Calculated properties

crystal & symmetry & theory & result \\
\hline
MoTi & No. 65 & DFT (r2SCAN) & density 7.532 g/cm³; average nearest-neighbour interatomic distance 2.663 Å; a 3.180 Å; b-axis length 4.666 Å; lattice parameter c 4.274 Å; ⟨d⟩ from the Ti site to its 8 NNs 2.743 Å \\
InSbS$_4$ & No. 82 & DFT (r2SCAN) & density 3.507 g/cm³; average nearest-neighbour interatomic distance 2.375 Å; a 5.904 Å; lattice parameter c 9.913 Å; ⟨d⟩ from the Sb site to its 4 NNs 2.354 Å \\
CdNaTlO$_2$ & No. 12 & hybrid DFT (HSE06) & density 6.705 g/cm³; average nearest-neighbour interatomic distance 2.246 Å; b-axis length 3.547 Å; lattice parameter c 9.453 Å; lattice angle β of the conventional cell 120.6 degrees; ⟨d⟩ from the Tl site to its 5 NNs 2.842 Å \\
Pt$_3$Ni$_3$Cr$_2$ & No. 69 & DFT (r2SCAN) & density 13.71 g/cm³; average nearest-neighbour interatomic distance 2.634 Å; a 7.342 Å; b-axis length 7.554 Å; lattice parameter c 7.558 Å; average nearest-neighbor distance around Pt (CN = 12) 2.646 Å \\